DFT results

crystal	case	functional	remark	result
hydroxylated β-Ga2O3(010), with 5.8 terminal OH and 5.8 bridging OH per nm²	reaction O-H* + Zr(NMe2)4 → O-Zr(NMe2)3* + HNMe2 (first ligand exchange), 1.37 nm² cell	r²SCAN+rVV10	other bonds change too	zero-point correction to the activation barrier (from the start of the path) -0.06 eV; zero-point correction to the transition-state energy (relative to the separated reactants) -0.03 eV; zero-point correction to the reaction energy (from the separated reactants to the separated products) 0.02 eV
F-terminated Si(100)-(2×1) (one F per dimer atom)	etch step F2(g) → F (on a further Si and a further Si) + F (on a further Si), with the surface's Si-Si parted (the first reaction of F2 near the C-Si back bond of (*Si)CF3; once the site has reacted with 2 F2; C in place of the reacting Si atom), 1.18 nm² cell	r²SCAN+rVV10	the saddle may be that of another motion	zero-point correction to the activation barrier (from the adsorbed state) -0.01 eV; zero-point correction to the transition-state energy (relative to the separated reactants) 0.02 eV
slab of Ge(110) whose top-layer atoms are each capped with one H	etch step (*Ge)(*GeH)2GeH + H2O(g) + H2O(g) → (*Ge)(*GeH)2Ge(OH) + H2(g) + H2O(g) (H2O replacing H, with a second H2O as the proton's relay), 1.36 nm² cell	r²SCAN+rVV10	-	zero-point correction to the activation barrier (from the adsorbed state) -0.11 eV; zero-point correction to the transition-state energy (relative to the separated reactants) 0.01 eV; zero-point correction to the co-adsorption energy of both molecules before reaction 0.12 eV; zero-point correction to the reaction energy (from the separated reactants to the separated products) -0.15 eV
Si0.5Ge0.5(100) surface with OH on the Si atom and H on the Ge atom of every dimer, on alternating sides of the dimer row	etch step (*Ge)(*GeH)(*Si)Si(OH) + H2O(g) → (*Ge)(*Si)Si(OH)2 + *GeH2 (H2O breaking the Si-Ge dimer bond), at the Si that starts bonded to O at 1.66, Si at 2.36, Ge at 2.40 and Ge at 2.46 Å, whose 2.46 Å bond breaks, 1.22 nm² cell	r²SCAN+rVV10	one random arrangement of the alloy	zero-point correction to the activation barrier (from the adsorbed state) -0.03 eV; zero-point correction to the transition-state energy (relative to the separated reactants) 0.06 eV; zero-point correction to the adsorption energy before reaction 0.08 eV; zero-point correction to the reaction energy (from the separated reactants to the product) 0.01 eV
H-covered 4H-SiC(000-1) surface with steps one bilayer high	reaction SiCl2(g) + H* → SiHCl2* (insertion in a surface bond) at a surface Si atom at a step's edge, 2.62 nm² cell	r²SCAN+rVV10	-	zero-point correction to the activation barrier (from the adsorbed state) -0.01 eV; zero-point correction to the transition-state energy (relative to the separated reactants) -0.01 eV; zero-point correction to the adsorption energy before reaction 0.00 eV; zero-point correction to the reaction energy (from the separated reactants to the product) 0.05 eV
SiO2(101) surface in the α-cristobalite phase with a silanol number of 4.9 OH/nm² (single silanols)	etch step (*CH2)(*O)2SiF + HF(g) + H2O(g) → (*CH2)(*O)SiF2 + *OH + H2O(g) (HF breaking the Si-O back bond, with H2O as the proton's relay; CH2 in place of one of the site's O neighbours), 1.63 nm² cell	r²SCAN+rVV10	-	zero-point correction to the activation barrier (from the adsorbed state) 0.02 eV; zero-point correction to the transition-state energy (relative to the separated reactants) 0.21 eV; zero-point correction to the co-adsorption energy of both molecules before reaction 0.19 eV; zero-point correction to the reaction energy (from the separated reactants to the separated products) 0.12 eV
(0001) surface of β-Si3N4 terminated by NH2 (6.0 nm⁻²) and NH (6.0 nm⁻²)	etch step (*N)2SnF2 + H2O(g) → (*N)SnF2(OH) + *NH (H2O breaking the Sn-N back bond; once the site has reacted with 1 HF; Sn in place of the reacting Si atom; the site also has a dative bond to *NH2), 1.50 nm² cell	r²SCAN+rVV10	-	zero-point correction to the activation barrier (from the adsorbed state) -0.07 eV; zero-point correction to the transition-state energy (relative to the separated reactants) 0.02 eV; zero-point correction to the adsorption energy before reaction 0.09 eV; zero-point correction to the reaction energy (from the separated reactants to the product) 0.10 eV
otherwise bare Si0.25Ge0.75(001)-2×1 surface, biaxially strained by −3.0% to match the in-plane lattice of Si	reaction Cl* + H* → HCl(g) (recombinative desorption) at the two atoms of one dimer (Si-Cl and Si-H), 2.36 nm² cell	r²SCAN+rVV10	one random arrangement of the alloy; the saddle may be that of another motion	zero-point correction to the activation barrier -0.05 eV